HSE run on monoclinic Ta4Mo3(100) slab [C2/m, monoclinic], slab thickness = 5.1 Å finished: work function φ = 4.27 eV